C14 Laves phase ScTc₂ [P6₃/mmc, no. 194], Zr-on-Sc substitution, 1 in every 12 substituted by DFT-PBEsol -> DOS within ~0.4 eV of E_F 0.919 states/eV per atom
Au4In [C2/m], neutral Kr interstitial, 30-atom cell by DFT-r2SCAN -> DOS within ~0.4 eV of E_F 0.251 states/eV per atom
SrCu₂O₃ [Cmmm, no. 65], Li-on-Cu substitution, 1 in every 12 substituted by DFT-r2SCAN -> DOS within ~0.4 eV of E_F 0.288 states/eV per atom
Ti₃IrRhIn₃ [P6̄, no. 174], neutral Rh-on-In antisite defect, 24-atom host supercell by DFT (LDA) -> DOS within ~0.4 eV of E_F 0.713 states/eV per atom
Cu2ZnSnSeTe3 [Cm] by mBEEF -> DOS within ~0.4 eV of E_F 0.133 states/eV per atom
orthorhombic SrCuO₂, As-on-O substitution (3-fold site), 1 in every 16 substituted by DFT-HSE06 -> DOS within ~0.4 eV of E_F 0.164 states/eV per atom
MnAl [P4/mmm] by EV93 -> DOS within ~0.4 eV of E_F 0.554 states/eV per atom, spin polarization P close to the Fermi level -42.74 %, maximum local spin moment 2.391 μ_B; vs experimental value: MnAl (τ, P4/mmm): ordered moment 1.94 μB (for Mn)
In4NAs2Sb [R3m], neutral H interstitial, 32-atom cell by DFT-PBEsol -> DOS within ~0.4 eV of E_F 0.142 states/eV per atom
Hf₃ZrTi₂N₆ [P4/mmm, no. 123] by r2SCAN+SOC -> DOS within ~0.4 eV of E_F 0.384 states/eV per atom
Ir3Rh [C2/m], neutral Ir vacancy (site 3 of 3), 32-atom cell by DFT-r2SCAN -> DOS within ~0.4 eV of E_F 1.036 states/eV per atom
V₃Ni [Pm3̄n, no. 223], Bi-on-Ni substitution, 1 in every 8 substituted by DFT (LDA) -> DOS within ~0.4 eV of E_F 1.339 states/eV per atom
V₁₂Al₃Ge [Pmmm, no. 47], Zn-on-Al substitution (site 2 of 2), 1 in every 6 substituted by optB88-vdW -> DOS within ~0.4 eV of E_F 1.360 states/eV per atom
Hf₃Cu₄Si₄ [C2/m, no. 12], neutral Cu-on-Hf antisite defect (6-fold site), 33-atom host supercell by DFT-r2SCAN -> DOS within ~0.4 eV of E_F 0.317 states/eV per atom
rutile WO₂, S-on-O substitution, 25% S substitution by r2SCAN+SOC -> DOS within ~0.4 eV of E_F 0.306 states/eV per atom
Pd₂AgCuIn [R3m, no. 160], neutral Ag-on-In antisite defect, 35-atom host supercell by DFT-PBEsol -> DOS within ~0.4 eV of E_F 0.566 states/eV per atom
CaAg₄P₂ [Cmmm, no. 65] by DFT-r2SCAN -> DOS within ~0.4 eV of E_F 0.245 states/eV per atom